Simulation summary

Formula  Space group  Functional  Remark  Result
WMo2S4Te2  Cm  PET-OMat-S+D3(BJ) (machine-learned potential)  -  G_H 35.31 GPa; VRH Young's modulus 88.59 GPa; ν_VRH 0.254
Ag2HfZn3  P4/mmm  PET-MAD-S 1.6 (machine-learned potential)  doubtful: it relaxed to a cell whose proportions differ from the given one's by over 8%  G_H 32.37 GPa; VRH Young's modulus 87.51 GPa; C11 119.3 GPa; C12 92.67 GPa; C13 89.98 GPa; C33 104.8 GPa